First-principles data

Task: estimate the r2SCAN+rVV10 result for Ti2AlN(0001) [P63/mmc] grown on PtSe2(0001) [P-3m1].
Answer: work of separation W_sep 2.74 J/m², shortest nearest-neighbor distance across the interface 2.36 Å and work function of Ti2AlN minus that of PtSe2 -0.0820 eV

Q: What does r2SCAN+rVV10 give for P-43m Cu3NbSe4(110) on P-43m Cu3TaSe4(110), fit 2?
A: The work of separation W_sep is 1.54 J/m² and the shortest nearest-neighbor distance across the interface is 2.43 Å.

Task: estimate the r2SCAN+rVV10 result for Os(0001) on Mo-ended MoC(0001) (tungsten carbide structure).
Answer: work of separation W_sep 5.83 J/m², Wad (capped at 2γ_metal) 5.83 J/m², wetting angle 53.2 deg and interlayer distance at the interface 2.27 Å

Task: estimate the r2SCAN meta-GGA result for Ti6Ga3C2 [P63/mcm, no. 193].
Answer: net spin moment 0.0 μ_B/atom

Q: What does r2SCAN meta-GGA give for Y2O2(O2) [P21/c, no. 14]?
A: The minimum matching area on Si(111) within 2% lattice mismatch is 193 Å² and the strain ε at the optimal simple lattice match with Si(111) is 3.6 %.

Q: What does r2SCAN meta-GGA give for MgVO2 [R-3m]?
A: The volumetric mass density is 4.67 g cm⁻³, the energy relative to competing phases is 17 meV atom⁻¹ and the cohesive energy (E_coh) is 5.62 eV per atom.

Task: estimate the r2SCAN+rVV10 result for LaYO3(100) [Pnma] grown on KDyS2(10-14) [R-3m].
Answer: work of separation W_sep 0.987 J/m², shortest nearest-neighbor distance across the interface 2.15 Å and potential step due to the interface dipole -0.202 eV

Q: What does r2SCAN+rVV10 give for MoSe2(0001) [P63/mmc] grown on Ca2AsI(0001) [R-3m]?
A: The work of separation W_sep is 0.158 J/m², the shortest nearest-neighbor distance across the interface is 3.79 Å and the potential step due to the interface dipole is 0.153 eV.

Task: estimate the r2SCAN+rVV10 result for TaN(100) [Fm-3m] grown on Co(100) [Fm-3m].
Answer: work of separation W_sep 2.88 J/m², shortest nearest-neighbor distance across the interface 2.22 Å and work function of TaN minus that of Co -1.26 eV

Task: estimate the r2SCAN+rVV10 with HSE06 band edges result for a Co(0001) [P63/mmc]/CdCl2(0001) [R-3m] stack (remark: this method failed a lab check: a barrier's change between two metals on one substrate).
Answer: n-type SBH 0.244 eV and p-type SBH 4.62 eV

Q: What does r2SCAN+rVV10 with HSE06 band edges give for a KF(100) [Fm-3m]/LaAlO3(110) [Pm-3m] heterostructure, fit 2?
A: The band offset VBM(KF) − VBM(LaAlO3) is -2.30 eV and the band offset CBM(KF) − CBM(LaAlO3) is 1.23 eV.

Task: estimate the r2SCAN+rVV10 result for P63/mmc NbSe2(0001) on Fm-3m HgF2(111) (remark: this method failed a lab check: work of separation).
Answer: work of separation W_sep 0.406 J/m²

Q: What does r2SCAN with HSE06 band edges give for an IrO2/Si(111) Schottky contact (remark: this method failed a lab check: a barrier's change between two nitrides or other such compounds on Si or Ge)?
A: The n-type SBH is 0.565 eV and the p-type SBH is 0.554 eV.

Q: What does r2SCAN+rVV10 give for Pd(100) [Fm-3m] grown on PrHg(100) [Pm-3m], fit 3?
A: The work of separation W_sep is 4.32 J/m², the shortest nearest-neighbor distance across the interface is 2.88 Å and the work function of Pd minus that of PrHg is 1.99 eV.

Q: What does an estimate of the branch point (r2SCAN) give for ordered In0.8Ga0.2N [Cmc21, no. 36]?
A: The charge neutrality level (CNL) measured from the top of the valence band is 1.43 eV.

Q: What does r2SCAN+rVV10 with HSE06 band edges give for a LiBr(100) [Fm-3m]/SrN2O6(100) [Pa-3] heterostructure?
A: The band offset VBM(LiBr) − VBM(SrN2O6) is 2.18 eV and the band offset CBM(LiBr) − CBM(SrN2O6) is 2.54 eV.

Task: estimate the r2SCAN+rVV10 result for MgF2(100) [P42/mnm] grown on ScPO4(110) [I41/amd], fit 2.
Answer: work of separation W_sep 1.66 J/m², shortest nearest-neighbor distance across the interface 1.95 Å and potential step due to the interface dipole 0.888 eV

Q: What does r2SCAN+rVV10 give for HfC(100) [Fm-3m] grown on AlGaN2(100) [Pmc21] [wurtzite (11-20)], fit 2?
A: The shortest nearest-neighbor distance across the interface is 2.15 Å and the potential step due to the interface dipole is -0.300 eV.

Q: What does r2SCAN+rVV10 give for Im-3m Na(100) on Fm-3m KF(100)?
A: The shortest nearest-neighbor distance across the interface is 2.38 Å and the potential step due to the interface dipole is 2.26 eV.

Task: estimate the r2SCAN+rVV10 result for KMgF3(100) [Pm-3m] grown on PbZrO3(100) [Pbam].
Answer: work of separation W_sep 0.729 J/m², shortest nearest-neighbor distance across the interface 2.00 Å and potential step due to the interface dipole 0.0519 eV

Task: estimate the r2SCAN+rVV10 with HSE06 band edges result for a ZnF2(100) [P42/mnm]/AlInP2(100) [P-4m2] [zincblende (110)] heterostructure, fit 2.
Answer: band offset VBM(ZnF2) − VBM(AlInP2) -5.08 eV and band offset CBM(ZnF2) − CBM(AlInP2) -1.11 eV

Q: What does r2SCAN+rVV10 give for In(110) [I4/mmm] grown on SrMg2Bi2(10-11) [P-3m1] (remark: this method failed a lab check: work of separation)?
A: The work of separation W_sep is 0.606 J/m².

Task: estimate the G0W0 with spin-orbit coupling result for Rb3LuNb2O8 [P-3m1].
Answer: calculated energy band gap 6.8 eV

Q: What does r2SCAN+rVV10 give for Fm-3m Au(100) on P4/nmm PbClF(001) (remark: this method failed a lab check: work of separation)?
A: The work of separation W_sep is 0.496 J/m².